With DD-r2SCAN, we obtain for a F dopant on an O site (FO) in cubic scandium oxide (Ia3̄, no. 206) (M_tot = 0 μ_B at q = +1, M_tot = 1 μ_B at q = 0) (remark: such values missed their lab check) an optical ionization energy (vertical) for electron detrapping from charge 0 of 2.27 eV and a vertical transition energy for radiative hole capture, initial charge state 0 of 4.44 eV.

With HISS, we obtain for interstitial B (Bᵢ) in low quartz (silica) (spin magnetic moments of 0 and 1 μB in charge states +1 and 0, respectively, metastable in charge state 0) (remark: one charge is never the lowest (negative U); such values missed their lab check) an optical ionization energy (vertical) for electron detrapping from charge 0 of 3.33 eV and a vertical transition energy for radiative hole capture, initial charge state 0 of 5.64 eV.